Simulation summary

formula & space group & case & theory & remark & result \\
\hline
K2NaGaP2 & Ibam & (011) surface, ending in P over K & r²SCAN+rVV10 & - & outward displacement of the outermost P atoms relative to the slab centre -0.20 angstrom \\
Bi2O2Te0.375Se0.625 & I4/mmm & configurationally random alloy & HSE06 & - & calculated energy gap 0.85 eV \\
stannite CuGaS4Zn2 & - & magnesium-for-gallium substitution (Mg(Ga)) & r²SCAN with HSE06 band edges & - & (-/0) acceptor level above the valence band 0.11 eV; (-/0) acceptor level below the conduction band 2.52 eV \\
Mg2Si & Fm-3m & vacancy on the silicon sublattice (V(Si)) & r²SCAN with HSE06 band edges & further charges may be stable & (+/2+) double donor level above the valence band 0.53 eV; (+/2+) double donor level below the conduction band 0.04 eV; (0/+) donor level above the valence band 0.55 eV; (0/+) donor level below the conduction band 0.01 eV \\
O26Si4Sr3Ta6 & P-62m & nitrogen-for-oxygen substitution (N(O)), on the 3g position, fractional coordinates 0.71, 0, 0.5 & r²SCAN with HSE06 band edges & further charges may be stable & E_ZPL (electron capture, initial charge 0) 2.75 eV; structural relaxation energy after a defect of charge 0 captures an electron 1.53 eV; mean phonon energy ħω for electron capture at q = 0 63 meV; Huang–Rhys factor S (lower bound, electron capture, q = 0) 24.3; classical NMP barrier (e⁻ capture, initial charge state 0) 0.24 eV; peak emission energy Eem for electron capture at charge 0 (if radiative) 1.22 eV \\
LiSrP & P63/mmc & (10-10) surface, ending in Li (out of LiP) over P (out of LiP) and 2 Sr, from the bulk band edges & r2SCAN & - & ionization potential (IP) 3.12 eV \\
B2 FeRh & Pm-3m & dilute As solute & r2SCAN & it replaces Fe; with a chemical potential of -0.46 eV for the replaced atom & dissolution energy from the elemental solute -0.42 eV \\
CaTe2 & Pa-3 & bromine-for-tellurium substitution (Br(Te)) & r²SCAN+rVV10 with HSE06 band edges & - & (0/+) donor level above the valence band 0.79 eV; (0/+) donor level below the conduction band 1.80 eV; (-/0) acceptor level above the valence band 1.23 eV; (-/0) acceptor level below the conduction band 1.36 eV \\
BaO4S & Pnma & chlorine-for-oxygen substitution (Cl(O)), 4c site (0.19, 0.25, 0.55), most favorable growth conditions for this defect & r²SCAN with HSE06 band edges & - & defect formation energy at mid-gap 1.81 eV \\
SrAgAl6 & P4/mmm & (001) surface, ending in half a plane of Sr over Al & r2SCAN & - & outward displacement of the outermost Sr atoms relative to the slab centre -0.21 angstrom \\
AgBHg2S4(010) & Pmn2_1 & top layer S, then Ag & r2SCAN & - & half the trace of the surface stress tensor (tensile positive) 0.3 N/m \\
fluorite-type PtAl2 & Fm-3m & Al and Pt on each other's sites, charge: 0 & r2SCAN & - & site-exchange energy for two neighboring atoms 3.32 eV \\
Ag2GeTe3 & Cmc21 & (100) surface, ending in AgTe over GeTe, from the bulk band edges & r²SCAN+rVV10 & - & ionization potential (IP) 4.91 eV \\
Cu2O4W(010) & P-1 & top layer half a layer of O, then half a layer of O and CuW & r2SCAN & - & outward displacement of the outermost O atoms relative to the slab centre 0.00 angstrom \\
3C-CSi & F-43m & lanthanum-for-silicon substitution (La(Si)) & DD-RSH-CAM & - & (-/0) acceptor level above the valence band 1.54 eV; (-/0) acceptor level below the conduction band 0.92 eV \\
Na2O4Os(21-30) & P-62m & top layer O, then Na (out of NaOs), O, O (out of NaO2), NaOs and O, from the bulk band edges & HSE06 & - & electron affinity (EA) 4.16 eV \\
Sr2MgSb2 & Cmc21 & Te on Sb's site, site 4a at 0 0.44 0.79 & HSE06 & - & (0/+) donor level above the valence band 1.34 eV; (0/+) donor level below the conduction band 0.02 eV \\
Dy2S2IBr & Pmm2 & - & HSE06 & 4f levels left out & calculated band gap of the monolayer 3.71 eV \\
AgCoF3(01-12) & R-3c & top layer F, then Co, from the bulk band edges & HSE06 & - & ionization potential (IP) 6.64 eV \\
monoclinic Ga2O3 & - & indium-hydrogen pair (In(Ga)–H(i)) & HSE06 & - & pairing energy for Fermi level at the host's own trapped hole's level (positive means attraction) 0.04 eV; pairing energy for Fermi energy at mid-gap (positive means attraction) 0.04 eV; pairing energy for Fermi energy at the conduction band edge (positive means attraction) 0.04 eV; pairing energy for neutral defects (positive means attraction) 0.04 eV \\
At2Ce2Pb & P-3m1 & - & r²SCAN+rVV10 & - & ionization potential (IP) of the isolated layer 4.44 eV; monolayer electron affinity 3.83 eV; monolayer thickness t (top to bottom atomic plane) 7.71 angstrom; layer strain upon isolation from the bulk 0.0 %; centre-to-centre layer separation in the crystal 11.12 angstrom; shortest interatomic distance between layers 4.33 angstrom \\
FK2O3P(100) & Pnma & top layer K, then F, from the bulk band edges & HSE06 & - & ionization potential (IP) 5.63 eV \\
Bi2SnZn(101) & I-42d & top layer Bi, then Zn & r²SCAN+rVV10 & - & E_vac − EF 4.30 eV \\
fluorite-type AuIn2(111) & - & top layer In, then Au & r2SCAN & - & half the trace of the surface stress tensor (tensile positive) 0.8 N/m \\
orthorhombic BaSi2(100) & Pnma & top layer Ba, then Si, Ba and 3 Si & r2SCAN & - & outward displacement of the outermost Ba atoms relative to the slab centre -0.27 angstrom \\
Ca3Ga2Ge4O14(100) & C2 & top layer O, then Ca & r2SCAN & - & calculated energy gap at the surface 3.10 eV \\
PbI2 & R-3m & - & r²SCAN+rVV10 & - & E_exfol 11.0 meV Å⁻²; E_exf 66 meV per atom; exfoliation energy relative to a lower-energy bulk stacking 11.2 meV Å⁻² \\
As4O20Zr3(1-11) & P-1 & top layer O, then 2 O (out of 3 O), O (out of 3 O) and As & r2SCAN & - & outward displacement of the outermost O atoms relative to the slab centre -1.22 angstrom \\
TiPt5Ga & P4/mmm & (001) surface, ending in half a plane of Ga over 2 Pt & r2SCAN & - & outward displacement of the outermost Ga atoms relative to the slab centre -0.15 angstrom \\
Mg3O6Te & R3 & carbon-for-oxygen substitution (C(O)), 9b lattice site, (x, y, z) = (0.04, 0.7, 0.77), growth limit where this defect forms most easily & r²SCAN with HSE06 band edges & further charges may be stable & defect formation energy at mid-gap 6.90 eV \\
As3GaIn2 & I-4m2 & (Ga_In + In_Ga) defect complex, charge: 0 & r²SCAN+rVV10 & - & site-exchange energy for two neighboring atoms -0.12 eV \\
O6Sr2TaTm(10-1) & P2_1/c & top layer O, then O and O & r2SCAN & 4f levels left out & filled surface-state level above Ev 0.62 eV; half the trace of the surface stress tensor (tensile positive) 1.5 N/m \\